First-principles data

hexagonal OsRe$_{3}$ZrY (space group P$\bar{6}$m2), (20$\bar{2}$1) slab | r²SCAN | surface energy σ: 2.68 J m⁻²
hexagonal Ni$_{4}$LaB (space group P6/mmm), (10$\bar{1}$3) slab, spin-paired calculation | r²SCAN | surface energy σ: 1.81 J m⁻²
AlB2-type ScB$_{2}$, (10$\bar{1}$1) slab | r²SCAN | surface energy σ: 2.45 J m⁻²
GaIn₆GdSe₂₀ (space group P2, no. 3), (20-1) surface | r²SCAN+rVV10 | surface energy σ: 0.13 J m⁻²
Ti2Ir3Ga (space group C2/m), (11-2) surface | GGA-PBEsol | surface energy σ: 2.01 J m⁻²
Cr3Si-type SnMo$_{3}$, (110) slab | r²SCAN | surface energy σ: 2.35 J m⁻²
tetragonal AlRe$_{2}$Mg (space group P4mm), (001) slab | r²SCAN | surface energy σ: 1.14 J m⁻²
rhombohedral ScGeS$_{3}$ (space group R$\bar{3}$), (0001) slab | r²SCAN | surface energy σ: 0.04 J m⁻²
orthorhombic OsLa$_{2}$ (space group Pnma), (001) slab | r²SCAN | surface energy σ: 0.73 J m⁻²
monoclinic In$_{3}$AuAg$_{2}$O$_{6}$ (space group C2/m), (100) slab | r²SCAN+rVV10 | surface energy σ: 0.98 J m⁻²
cubic In$_{4}$Zn$_{4}$Pd$_{4}$IrLi$_{3}$ (space group Fm$\bar{3}$m), (331) slab | r²SCAN+rVV10 | surface energy σ: 1.20 J m⁻²
tetragonal Ba$_{3}$GeO$_{5}$ (space group I4/mcm), (101) slab | r²SCAN (remark: may be polar) | surface energy σ: 1.01 J m⁻²
monoclinic ThCeBa$_{2}$O$_{6}$ (space group P2$_{1}$/c), (001) slab | r²SCAN | surface energy σ: 0.83 J m⁻²
triclinic Ag$_{20}$Ge$_{10}$OS$_{20}$ (space group P$\bar{1}$), (100) slab | r²SCAN | surface energy σ: 0.31 J m⁻²
hexagonal CuNi$_{2}$Mg$_{3}$La$_{3}$ (space group P$\bar{6}$2m), (21$\bar{3}$1) slab, spin-paired calculation | r²SCAN | surface energy σ: 0.99 J m⁻²
monoclinic WNb$_{7}$Al$_{7}$MnO$_{32}$ (space group Pm), (001) slab | r²SCAN (remark: may be polar) | surface energy σ: 0.88 J m⁻²